Simulation summary

r2SCAN predicts that Si_N-Mg_Si in beta-silicon nitride (charge +3, on the N site with 3 Si at 1.73 to 1.74 Å, atom: Si with 3 N at 1.71 to 1.76 Å, 1.7 Å from the defect) (remark: the vacancy's electrons may be shared out unevenly) has a ground-state partial charge on silicon from Bader analysis of 2.27 e and a Bader charge difference Δq of Si (defective minus pristine crystal) of -0.81 e.